Computed values

non-crystalline Si$_{0.56}$Al$_{0.23}$Mg$_{0.21}$O$_{1.675}$ by r2SCAN+rVV10 (remark: a learned potential made the glass) -> average Z*(Al) 2.69 e, average Z*(Mg) 2.03 e, average Z*(O) -1.67 e, average Z*(Si) 3.14 e
a-ZnO-GeO2-WO3-Ga2O3 (molar ratio 40.4:31.9:21.3:6.4) by r2SCAN+rVV10 (remark: a learned potential made the glass) -> average Z*(Ga) 3.09 e, average Z*(Ge) 3.44 e, average Z*(O) -1.84 e, average Z*(W) 4.76 e, average Z*(Zn) 2.28 e